{"compound": "Ge13C3", "space_group": "Cm", "method": "GFN1-xTB (tight binding)", "remark": "doubtful: it relaxed to a cell whose proportions differ from the given one's by over 8%", "incompressibility [GPa]": 81}